When splitting of Co(CO)(NO)* into Co(CO)* + NO* on the mixed aluminum/cobalt-terminated CoAl(110) surface is calculated with RPBE//rev-vdW-DF2 (remark: the saddle has no imaginary mode on a rigid slab), the activation barrier relative to the adsorbed reactant is 0.49 eV.

We ran optB88-vdW//rev-vdW-DF2 on the reaction Mo(N(CH3)2)* → Mo* + N(CH3)2* on Mo(110) precovered with 10.7 O per nm² (A = 1.12 nm²) (remark: the same calculation in rev-vdW-DF2 missed its lab check on clean surfaces' barriers; the layer rearranges into a higher form than its reference, and a lower one may exist; the layer has a lower arrangement that the search missed; the barrier may be too high, as the path starts above the reactants' lowest state) and found that its activation barrier relative to the adsorbed reactant is 1.46 eV.

When the reaction Al(C2H5)3F* → Al(C2H5)3* + F* on Al/Ir-terminated IrAl(110) is calculated with optB88-vdW//rev-vdW-DF2 (remark: the same calculation in rev-vdW-DF2 missed its lab check; a bond is so stretched that an adsorbate may be little more than its pieces), the activation barrier relative to the adsorbed reactant is 1.49 eV.

We ran RPBE//rev-vdW-DF2 on the reaction AlH(MeCp)* → Al(MeCp)* + H* on Al/Sc-terminated Al3Sc(111) and found that its activation barrier relative to the adsorbed reactant is 0.23 eV.

We ran rev-vdW-DF2 on the reaction CH3CH* → CH2CH* + H* on Rh(111) (remark: this method missed its lab check) and found that its activation barrier relative to the adsorbed reactant is 0.53 eV.

When the decomposition of surface-bound RuF₂ to surface-bound RuF and fluorine adatom on Ru(0001) is calculated with r2SCAN+rVV10//rev-vdW-DF2 (remark: the same calculation in rev-vdW-DF2 missed its lab check), the activation barrier relative to the adsorbed reactant is 0.18 eV.

When the dissociation of adsorbed CHNH into adsorbed HCN and H on the Ni/Si-terminated NiSi(111) surface is calculated with optB88-vdW//rev-vdW-DF2 (remark: the same calculation in rev-vdW-DF2 missed its lab check), the activation barrier relative to the adsorbed reactant is 1.42 eV.

We ran RPBE//rev-vdW-DF2 on the elementary step Al(N(CH₃)₂)3I* → Al(N(CH₃)₂)3* + I* on the Al termination of θ-CuAl₂(001) and found that its activation barrier relative to the adsorbed reactant is 0.56 eV.

We ran r2SCAN+rVV10//rev-vdW-DF2 on the dissociation of adsorbed N(CH₃)₃ into adsorbed CH₃N(CH₂)CH₃ and H on the Al/Rh-terminated RhAl(110) surface (remark: the same calculation in rev-vdW-DF2 missed its lab check) and found that its activation barrier relative to the adsorbed reactant is 0.76 eV and its transition-state energy relative to the gas-phase reactant is -0.37 eV.

When the reaction IrO(Cp)* → IrO* + (Cp)* on Ir(111) is calculated with RPBE//rev-vdW-DF2, the activation barrier relative to the adsorbed reactant is 0.52 eV.

When the reaction AlBrCl3* → AlBrCl2* + Cl* on Al-terminated γ-TiAl(110) is calculated with rev-vdW-DF2 (remark: this method missed its lab check; DFT didn't follow the whole path), the activation barrier relative to the adsorbed reactant is 0.99 eV.

When the reaction Me-amd* → CH3CNCH3* + CH3N* on Ru/Si-terminated CsCl-type RuSi(110) (Me-amd: N,N'-dimethylacetamidinate) is calculated with r2SCAN+rVV10//rev-vdW-DF2 (remark: the same calculation in rev-vdW-DF2 missed its lab check), the activation barrier relative to the adsorbed reactant is 1.29 eV.